At the HSE06+D3(BJ) level, HfTaS2Se2 (C2/m) (remark: doubtful: it includes the strain energy of another functional's geometry) shows a formation energy of -1.32 eV per atom.
According to MACE-MPA-0 (machine-learned potential), Hf4NbN4 (I4/m) has a formation energy of -1.56 eV per atom.
According to DFT (PBEsol), Ag4Zn(001) surface (C2/m) (9.0-Å-thick slab) has a surface energy of 1.25 J/m².
According to DFT (r2SCAN), platinum at the gold position (site 3 of 4) in Pd3Au7 (C2/m) (2.86% Pt doping) has a density of states within about 0.4 eV of the Fermi level of 0.385 states/eV per atom.
According to hybrid DFT (HSE06), zinc at the copper position (3-fold site) in TiCu3O4 (Cm) (1/9 substitution) (remark: doubtful: the average over energy may be far from the value at the Fermi level itself, and can even change the other way) has a density of states within about 0.4 eV of the Fermi level of 0.119 states/eV per atom.
According to DFT (PBEsol), the (100) surface of AmOCl (P4/nmm) (9.9 Å film) (remark: doubtful) has a density of states within about 0.2 eV of the Fermi level of 1.468 states/eV per atom and a spin polarisation near the Fermi level of 100 %.
According to hybrid DFT (HSE06), ordered Sr0.5Ca0.5Te2(100) surface (P4/nbm) (10.3-Å-thick slab) has an ionization potential of 5.28 eV.
According to MS0, the (100) surface of In3GaAl2N6 (C2) (5.0 Å film) has an electron affinity of 4.14 eV.
According to DFT (r2SCAN), the (10-10) surface of Hf4In2BN (P-3m1) (14.4 Å film) has a work function of 3.80 eV.
At the hybrid DFT (HSE06) level, LaY3Cu4S4Te4 (P1) shows a formation energy of -1.42 eV per atom.
At the DFT (LDA) level, a (001)-oriented film of Mo2Pd3 (~10 Å slab cut parallel to {100} of the cubic parent structure, with Pt occupying the outermost Pd sites) shows a work function of 5.04 eV.
At the DFT (LDA) level, I substituting for Te in NaGaTe2 (I-42d) (1 in 16) (remark: doubtful: it includes the strain energy of another functional's geometry) shows a substitution energy of 0.03 eV.
According to BLYP, the (110) surface of Pd2In (C2/m) (3.7 Å film) (remark: doubtful: it includes the strain energy of another functional's geometry) has a surface energy of 0.73 J/m².
At the TM level, VS(110) surface (Pnma) (8.3-Å-thick slab) shows a density of states within about 0.2 eV of the Fermi level of 0.758 states/eV per atom.
At the HSEsol level, a neutral vacancy on the sulfur sublattice in Rb2Ni3S4 (Fmmm) (36 atoms/cell) shows a calculated widest gap near the Fermi level of 1.697 eV and a calculated gap between filled and empty levels of 1.697 eV.
At the DFT (r2SCAN) level, silver at the zinc position in CaMgZn2Al2 (P-3m1) (1/12 substitution) shows a density of states within about 0.4 eV of the Fermi level of 0.352 states/eV per atom.
According to revTPSS, antimony at the tin position in a sheet of ordered Sn0.5Ge0.5Se2 (1/4 substitution) has a work function of 5.53 eV.
At the DFT (r2SCAN) level, a neutral vacancy on the gallium sublattice (next to 2 As, 1 P and 1 Sb) in Ga6PAs4Sb (Pm) (24 atoms/cell) shows a mean outward shift of the defect site's first shell of neighbours of -0.209 Å and a largest shift of a host atom of 0.551 Å.
According to DFT (PBEsol), a neutral native rubidium interstitial in RbHS (R3m) (36 atoms/cell) (remark: doubtful: the moment doesn't fit the electron count, so bands are partly filled on this k-mesh) has a calculated widest gap near the Fermi level of 2.673 eV and a calculated gap between filled and empty levels of 0.000 eV.
At the DFT (PBEsol) level, W4Ni9(10-11) surface (R-3m) (7.9-Å-thick slab) shows a density of states within about 0.2 eV of the Fermi level of 1.210 states/eV per atom.
At the DFT (r2SCAN) level, a neutral Hf vacancy (site 2 of 3) in Hf5NbRu6 (Immm) (24-atom cell) shows a mean outward shift of the defect site's first shell of neighbours of 0.049 Å and a largest shift of a host atom of 0.124 Å.
At the optB88-vdW level, BaSc2S3(11-20) surface (P-3m1) (3.8-Å-thick slab) shows a density of states within about 0.2 eV of the Fermi level of 0.726 states/eV per atom.
According to hybrid DFT (HSE06), AuAsO3 (C2/m) has a calculated smallest direct gap of 0.334 eV and a hole mass (harmonic mean over directions) of 0.754 m_e.
According to DFT (PBEsol), PdNiCu2(11-20) surface (R-3m) (5.2-Å-thick slab) has a work function of 4.69 eV.